Task: estimate the r²SCAN with a full core hole result for an O atom (neighbours Ga at 1.92 Å (which has 5 O), Zn at 1.92 Å (3 O), Zn at 1.97 Å (4 O); 3.32 Å from the defect) at an O vacancy (charge 0; the missing O was bonded to 1 In, 1 Ga and 2 Zn; nearest metals Ga at 1.8 Å, In at 2.3 Å, Zn at 2.5 Å, Zn at 2.5 Å and Zn at 3.2 Å) in amorphous InGaZnO4 (1 eV broadening, energy scale calibrated to ZnO's measured peak) (remark: such values missed their lab check; a learned potential made the glass).
Answer: E_onset (O K-edge, σ = 0.25 Mb) 531.82 eV, centroid energy of the O K-edge absorption spectrum between 528 and 548 eV 538.42 eV, E_peak (O K-edge XAS, peak 1 of 2) 534.0 eV and position of the 2nd of 2 oxygen K-edge absorption peaks 540.6 eV